DFT results

When splitting of Si(CH3)2* into co-products SiCH3* and CH3* on the (0001) face of cobalt is calculated with RPBE//rev-vdW-DF2, the forward activation barrier from the adsorbed reactant is 0.69 eV. We ran CCSD(T)//ωB97X-D3(BJ) on dissociative electron ionisation of isolated Cu(O2CH) (products: Cu⁺, O2CH, 2 e⁻) (remark: not checked against measurements) and found that its minimum energy thermochemically required for the reaction at 0 K is 11.60 eV. We ran DD-RSH-CAM on an interstitial argon atom (Ar_i) in B3 AlAs and found that its dNN(Ar–Al) at q = 0 is 2.58 Å. When the etch step (*Si)SiF3 + HF(g) → *SiH + SiF4(g) (HF breaking the last Si-Si back bond; once the site has reacted with 2 HF) on Si0.5Ge0.5(100)-(2×1), with one H on each dimer atom (at the Si that starts bonded to F at 1.58, F at 1.59, F at 1.59 and Si at 2.33 Å, whose 2.33 Å bond breaks, 1.22 nm² cell) is calculated with HSE06-D3(BJ)//r²SCAN+rVV10 with a ωB97M-V cluster correction (remark: not checked against measurements; one random arrangement of the alloy), the adsorption energy E_ads before reaction (negative = exothermic) is -0.22 eV.